We ran r2SCAN on AgSbO3 [#216] and found that its shear modulus is 74 GPa and its modulus of elasticity is 191 GPa.

When OsTeS [P213] is calculated with HSE06, the calculated lowest direct bandgap is 1.10 eV.

When ordered Hf0.5Ti0.5Se1.5S0.5(10-2) [#6] is calculated with r2SCAN, the surface formation energy is 0.27 J m-2.

We ran r2SCAN on Hf5Ti4N10 [P2/m] and found that its ΔEf is -1.88 eV/atom.

We ran r2SCAN on ordered Ta0.5Nb0.5(111) [#131] and found that its surface formation energy is 2.63 J m-2.

When R-Nb2O5 [C2/m] is calculated with HSE06, the calculated energy gap is 3.61 eV. Measurements on Nb2O5 (orthorhombic, Pbam) find a band gap of 3.5 eV.

When Sc4SeS4 [#2] is calculated with r2SCAN, the mean atomic volume is 19.9 Å³/atom.

We ran r2SCAN+U on WO2(210) [#136] and found that its surface formation energy is 1.77 J m-2.

We ran r2SCAN on Ti8W3N12 [#12] and found that its magnetic moment per atom is 0.00 μ_B/atom.

We ran r2SCAN on Cs2Ag2PtTe3 [#11] and found that its magnetic moment per atom is 0.00 μ_B/atom.

We ran r2SCAN on Sc8Hf6N9 [R3m] and found that its magnetic moment per atom is 0.00 μ_B/atom.

When LiRhAl2(110) [#67] is calculated with r2SCAN, the WF is 3.34 eV.

When Sr3GeO [#148] is calculated with r2SCAN+rVV10 (remark: the magnetic order is undecided), the highest magnetic moment on any atom is 0.12 μB, the magnetisation μ0M is 0.00 T and the magnitude of the spin polarisation of the Fermi-level density of states is 97 %.

We ran r2SCAN+rVV10 on RaHfTe3 [#62] and found that its ΔEf is -1.34 eV/atom.

We ran r2SCAN on CuZr4Se4S4 [#216] and found that its ΔEf is -1.55 eV/atom.

We ran r2SCAN on Ni5InS2 [#139] (remark: the magnetic order is undecided) and found that its magnetic moment per atom is 0.00 μ_B/atom.